{"formula": "InGaZnO₄", "sg": "P2/m, monoclinic", "case": "point defect Co_Ga, Ga and Zn arranged in rows, -1 charge state, total spin 3/2, symmetry close to Cs", "xc": "DD-PBE0 on HSE06 geometries", "net spin on all the Co atoms [electrons]": 2.74, "net spin on all the Ga atoms [electrons]": 0.01, "net spin on all the In atoms [electrons]": 0.00, "net spin on all the O atoms [electrons]": 0.24, "net spin on all the Zn atoms [electrons]": 0.01}
{"formula": "sinoite (Si₂N₂O)", "case": "point defect Co_Si, spin-3/2 center with charge -2 and roughly C1 symmetry", "xc": "PBEsol on HSE06 geometries", "net spin on all the Co atoms [electrons]": 2.45, "net spin on all the N atoms [electrons]": 0.32, "net spin on all the O atoms [electrons]": 0.14, "net spin on all the Si atoms [electrons]": 0.08}